{"formula": "magnesia", "sg": "Fm-3m", "case": "lattice Mg atom given an initial recoil energy, E_recoil = 74 eV, single run, T = 0 K, N = 184 atoms, CN = 6 (O), PKA direction [-1 0.09 0.76], 37° off the PKA→O bond vector, impact parameter b = 0.5 Å to Mg 2.9 Å ahead", "xc": "r2SCAN molecular dynamics", "excess potential energy over the defect-free crystal at t = 3.25 fs [eV]": 4.83, "excess potential energy over the defect-free crystal at t = 4.67 fs [eV]": 10.29, "excess potential energy over the defect-free crystal at t = 7.14 fs [eV]": 18.98, "excess potential energy over the defect-free crystal at t = 10.48 fs [eV]": 34.95, "excess potential energy over the defect-free crystal at t = 15.55 fs [eV]": 20.76, "excess potential energy over the defect-free crystal at t = 22.49 fs [eV]": 30.95}
{"formula": "gas-phase reaction Ti(OMe)3(OtBu) → Ti(OMe)3 + OtBu", "xc": "PBE0-D3(BJ)", "remark": "not checked against measurements", "reaction entropy ΔSr (298 K, 1 bar) [J/(mol K)]": 192}
{"formula": "Re at the symmetric [1-100] tilt grain boundary with (11-21) boundary plane in hcp Ru", "case": "replacing the most tightly squeezed ruthenium atom, one solute atom for every 0.84 nm²", "xc": "r²SCAN", "remark": "this method missed its lab check", "segregation energy from substitutional solution in bulk ruthenium (negative when the solute is bound) [eV]": -0.02}
{"formula": "a-In–Ga–Zn–O with cation ratio In:Ga:Zn = 1:4:1", "case": "O atom (bonded to 3 Ga; 3.89 Å from the defect) at interstitial H (charge +1; as a hydroxyl; nearest metals Ga at 2.4 Å, Ga at 2.4 Å, Ga at 2.8 Å, Zn at 2.9 Å and Ga at 3.0 Å)", "xc": "r²SCAN", "remark": "not checked against measurements; a learned potential made the glass; without the cell's charged background, about 0.2 eV higher per unit of positive charge; with the core hole its sign may differ", "initial-state O 1s core-level binding energy shift relative to the O average in the defect-free film [eV]": 0.53, "O 1s binding energy shift in the initial-state approximation, relative to the same atom without the defect [eV]": -0.05}
{"formula": "Ga7AlAs8", "sg": "F-43m", "case": "Ge on Al's site, an ordered alloy, in the growth that favours it most, with chemical potentials relative to the elements of -0.05 eV for Ge and -1.18 eV for Al", "xc": "r2SCAN with HSE06 band edges", "remark": "not checked against measurements", "E_form at the VBM (q = +1) [eV]": -0.42, "E_form at the VBM (q = -1) [eV]": 2.91, "formation energy (EF = Eg/2) [eV]": 0.33}
{"formula": "gas-phase ion-pair formation e⁻ + Sc(NEtMe)2(OH) → Sc(NEtMe)(OH)⁻ (rearranged) + NEtMe⁺ (rearranged) + e⁻", "xc": "B2GP-PLYP-D3(BJ)//ωB97X-D3(BJ)", "remark": "not checked against measurements", "0 K thermochemical limit for the reaction [eV]": 8.33}
{"formula": "wurtzite aluminum nitride", "sg": "P63mc", "case": "Sb_N, charge +3, spin 3/2, about C3v symmetry, nucleus: Al with 4 N at 1.87 to 1.98 Å, 1 Sb at 2.54 Å and 3 Al at 2.55 Å, 2.54 Å from the atom with the most spin", "xc": "DD-PBE0 on HSE06 geometries", "remark": "the ground state is unsure; the isotropic part lacks core polarization", "²⁷Al Fermi contact coupling A_iso [MHz]": -13.9, "b(²⁷Al) = (A∥ − A_iso)/2 [MHz]": 1.16}
{"formula": "gaseous Ir(iPr-amd)(CO)2", "case": "name: dicarbonyl(N,N'-diisopropylacetamidinato)iridium", "xc": "G0W0@ωB97X-D3(BJ)//ωB97X-D3(BJ)", "remark": "not checked against measurements", "BE of occupied level 31 (levels counted from the highest, degeneracies grouped) [eV]": 22.4, "BE of occupied level 32 (levels counted from the highest, degeneracies grouped) [eV]": 23.7, "BE of occupied level 33 (levels counted from the highest, degeneracies grouped) [eV]": 23.8, "BE of occupied level 34 (levels counted from the highest, degeneracies grouped) [eV]": 25.2, "BE of occupied level 35 (levels counted from the highest, degeneracies grouped) [eV]": 27.0, "BE of occupied level 36 (levels counted from the highest, degeneracies grouped) [eV]": 29.4}
{"formula": "ferroelectric lithium tantalate", "sg": "R3c", "case": "Nb_Li", "xc": "DD-RSH-CAM", "d_min(Nb–O), q = +4 [Å]": 1.90, "Nb off-site displacement, q = +4 [Å]": 0.09, "d_min(Nb–O), q = +3 [Å]": 1.92, "Nb off-site displacement, q = +3 [Å]": 0.13, "d_min(Nb–O), q = +2 [Å]": 2.05, "Nb off-site displacement, q = +2 [Å]": 0.18}
{"formula": "Mo(CO)6 adsorbed on Mo(321) precovered with 10.8 H per nm²", "case": "1.67 nm² cell", "xc": "RPBE//rev-vdW-DF2", "remark": "the same calculation in rev-vdW-DF2 missed its lab check on clean surfaces; it may split as it lands", "chemisorption or physisorption energy (negative if bound) [eV]": -0.46}
{"formula": "180°-rotated stack of CdI2-type monolayer ZnBr2 on monolayer HfSe2 with AbC BaC registry", "case": "stacking written from the bottom layer up, anion sites capitalized, lattice mismatch fully accommodated by strain", "xc": "optB86b-vdW", "remark": "not checked against measurements", "change in electrostatic potential from the bottom vacuum to the top vacuum [mV]": 51.3, "rigid-layer shear (C) mode frequency [cm^-1]": 11.5, "interlayer breathing mode frequency in the rigid-layer approximation [cm^-1]": 27.6}
{"formula": "hydroxylated monoclinic ZrO2(001), with 7.5 bridging OH per nm²", "case": "band of the Zr-O stretch of O bonded to Mo and Zr (one mode per cell) at the reacting site after the step O-H* + MoO2Cl2 → O-MoO2Cl* + HCl, 1.1 nm² cell", "xc": "PBEsol", "remark": "the product may have lower forms", "average length of the stretching bonds [Å]": 2.295}